Task: estimate the SevenNet-0 (machine-learned potential) result for triclinic Cd2MgZn3Te6 in P1.
Answer: Voigt–Reuss–Hill shear modulus 11.95 GPa, Young's modulus (Voigt–Reuss–Hill average) 32.36 GPa, max. Γ phonon freq. (computed cell) 239.1 cm^-1, energy of mixing ΔE_mix (reference states: CdZn2Te3 and CdMg2Te3, both in space group Imm2) 0.995 meV atom⁻¹, isotropic Poisson ratio (VRH) 0.354 and longitudinal acoustic velocity (polycrystalline average) 3.200 km s⁻¹

Task: estimate the PET-OMat-S (machine-learned potential) result for trigonal Au2Cd3 in P-3m1.
Answer: Voigt–Reuss–Hill shear modulus 9.66 GPa, Young's modulus (Voigt–Reuss–Hill average) 27.67 GPa, second-order elastic constant C11 80.29 GPa, second-order elastic constant C12 70.29 GPa, second-order elastic constant C13 50.58 GPa and second-order elastic constant C33 115.8 GPa

Q: What does r²SCAN give for Zn2Sn2BiP2As in C2?
A: The Voigt–Reuss–Hill shear modulus is 33.17 GPa, the Young's modulus (Voigt–Reuss–Hill average) is 83.91 GPa, the max. Γ phonon freq. (computed cell) is 308.8 cm^-1, the energy of mixing ΔE_mix (reference states: Zn2Sn2P3As and Zn2Sn2Bi3As, both in space group C2) is 40.73 meV atom⁻¹, the isotropic Poisson ratio (VRH) is 0.265 and the longitudinal acoustic velocity (polycrystalline average) is 4.253 km s⁻¹.

Q: What does PBEsol give for CdCN2 in R-3m (remark: doubtful: it relaxed to a cell whose proportions differ from the given one's by over 8%)?
A: The Voigt–Reuss–Hill shear modulus is 24.26 GPa, the Young's modulus (Voigt–Reuss–Hill average) is 67.24 GPa, the isotropic Poisson ratio (VRH) is 0.386, the longitudinal acoustic velocity (polycrystalline average) is 5.202 km s⁻¹, the transverse acoustic velocity vT in polycrystalline form is 2.242 km s⁻¹ and the Debye characteristic temperature from elastic data is 319.8 K.